First-principles data

compound & space group & functional & remark & result \\
\hline
Ca2ZnIn & Fm-3m & DFT (r2SCAN) & - & volume 26.5 Å³/atom \\
Na$_{2}$DyTmSe$_{4}$ & P2/m, No. 10 & r²SCAN+rVV10 & - & hole effective mass along the a axis 0.52 m_e; hole effective mass along the b axis 0.52 m_e; out-of-plane hole effective mass (⊥ ab) 3.0 m_e \\
NbTeSe & P3m1, No. 156 & r²SCAN+rVV10 & - & 4d-projected electron count per Nb site in the occupied bands 4.2; occupied Nb 4d band centre relative to E$_{F}$ -2.96 eV; 5s-projected electron count per Te site in the occupied bands 1.8; occupied Te 5s band centre relative to E$_{F}$ -11.57 eV; 5p-projected electron count per Te site in the occupied bands 4.1; occupied Te 5p band centre relative to E$_{F}$ -3.25 eV \\
Sr2CaS3 & P-3m1 & r²SCAN+rVV10 & - & mean Bader effective charge Q$_{B}$ of Sr 1.51 e; mean Bader effective charge Q$_{B}$ of Ca 1.53 e; mean Bader effective charge Q$_{B}$ of S -1.52 e \\
Fe$_{2}$TiSb & Fm$\bar{3}$m, No. 225 & DFT (r2SCAN) & - & formation energy per atom -0.15 eV atom⁻¹ \\
Sr6Ag5Au & Cmmm & DFT (r2SCAN) & - & N(E$_{F}$) 0.82 per eV per atom \\
Rb$_{2}$VF$_{5}$ & P4/mmm, No. 123 & r²SCAN+U & - & electron density-of-states effective mass 28 m_e; effective DOS N$_{c}$ (T = 300 K) 3.7e+21 cm⁻³; spacing of the two lowest conduction bands in the spin channel of the CBM 1.23 eV; VB1–VB2 splitting in the spin channel of the VBM 0.00 eV \\
TlPaTeO$_{6}$ & P$\bar{3}$1c, No. 163 & hybrid DFT (HSE06) & - & calculated band-gap energy 3.41 eV \\
GaNbO$_{4}$ & I4$_{1}$md, No. 109 & DFT (r2SCAN) & - & E(VB) − E(VB−1) 0.63 eV \\
Y$_{2}$BiSe & R$\bar{3}$m, No. 166 & r²SCAN+rVV10 & - & V$_{zz}$ at the Y nucleus 0.29 ×10²¹ V/m²; EFG asymmetry parameter η at the Y site 0.00; V$_{zz}$ at the Bi nucleus 4.56 ×10²¹ V/m²; EFG asymmetry parameter η at the Bi site 0.00; abs(C$_{Q}$) for Bi 46.6 MHz; highest-frequency Bi NQR line 7.76 MHz \\
Hf$_{3}$Al$_{3}$C & Fd$\bar{3}$m, No. 227 & DFT (r2SCAN) & - & mean Bader effective charge Q$_{B}$ of Hf 1.36 e; mean Bader effective charge Q$_{B}$ of Al -0.62 e; mean Bader effective charge Q$_{B}$ of C -2.22 e \\
CdInAlCl6 & P312 & hybrid DFT (HSE06) & - & calculated band-gap energy 4.07 eV \\
Cs$_{2}$Th(AsO$_{4}$)$_{2}$ & I4$_{1}$/amd, No. 141 & DFT (r2SCAN) & - & 4s-projected electron count per As site in the occupied bands 0.5; barycentre of the filled part of the As 4s band referenced to the valence band edge E$_{v}$ -7.61 eV; 4p-projected electron count per As site in the occupied bands 1.2; barycentre of the filled part of the As 4p band referenced to the valence band edge E$_{v}$ -4.03 eV; 2p-projected electron count per O site in the occupied bands 4.9; barycentre of the filled part of the O 2p band referenced to the valence band edge E$_{v}$ -1.75 eV \\
Ca$_{4}$Rh$_{3}$C$_{5}$ & C2/m, No. 12 & DFT (r2SCAN) & - & real permittivity ε′ at 633 nm 2.8; ε″(633 nm) 7.3 \\
MgIr$_{4}$B$_{4}$ & P4$_{2}$/n, No. 86 & DFT (r2SCAN) & - & average interband ε₂ between 800 and 2500 nm 13 \\
Y$_{2}$Co$_{2}$Ag & P4/mbm, No. 127 & DFT (r2SCAN) & - & nearest-neighbour spacing d(Co–Co) 2.27 angstrom; nearest-neighbour Y–Co distance 2.84 angstrom; nearest-neighbour Co–Ag distance 2.96 angstrom \\
Nb$_{3}$AuZn & P2$_{1}$3, No. 198 & DFT (r2SCAN) & - & V$_{zz}$ at the Nb nucleus -5.47 ×10²¹ V/m²; EFG asymmetry parameter η at the Nb site 0.84; abs(C$_{Q}$) for Nb 42.4 MHz; highest-frequency Nb NQR line 6.64 MHz; V$_{zz}$ at the Zn nucleus -1.86 ×10²¹ V/m²; EFG asymmetry parameter η at the Zn site 0.00 \\
SrHfWO$_{6}$ & P$\bar{3}$1c, No. 163 & DFT (r2SCAN) & - & pressure derivative of the band gap 10.4 meV/GPa; calculated volume deformation potential of the band gap a$_{V}$ -0.89 eV; calculated direct-gap volume deformation potential a$_{V}$ -0.30 eV; bulk modulus of elasticity 85.9 GPa \\
La$_{3}$Ni$_{4}$In$_{2}$ & C2/m, No. 12 & DFT (r2SCAN) & metallic, and in good metals electrons carry most of the heat & bulk-to-shear modulus ratio 3.61; longitudinal sound velocity 3.74 km s⁻¹; S-wave velocity V$_{S}$ 1.68 km s⁻¹; Debye sound velocity v$_{D}$ 1.90 km s⁻¹; Debye temp. 203 K; minimal lattice thermal conductivity (k$_{min}$) 0.51 W/m·K \\
Ag$_{2}$CdSnSe$_{3}$S & Cm, No. 8 & r²SCAN+rVV10 & - & bulk modulus B 53 GPa \\
SrMoO$_{3}$ & C2/m, No. 12 & hybrid DFT (HSE06) & - & calculated min. direct gap 1.10 eV \\
ordered Cs$_{0.75}$Rb$_{0.25}$Cl & Cmmm, No. 65 & r²SCAN+rVV10 & - & convex hull distance ΔE$_{hull}$ 36 meV per atom; cohesive energy per atom 3.34 eV atom⁻¹; volumetric mass density 3.26 g/cm³ \\
Ba2BiMnS5 & Cmc21 & r²SCAN+rVV10 shifted to the HSE06 gap & - & refractive index n$_{a}$ at 589 nm 2.62; b-axis refractive index at 589 nm 2.46; refractive index at 589 nm for light polarized along c 2.61 \\
C$_{8}$H$_{18}$O$_{4}$S$_{4}$ & C2/c, No. 15 & r²SCAN+rVV10 & - & nearest-neighbour C–H distance 1.09 angstrom; nearest-neighbour O–S distance 1.44 angstrom; nearest-neighbour spacing d(C–C) 1.52 angstrom; nearest-neighbour spacing d(S–S) 2.00 angstrom \\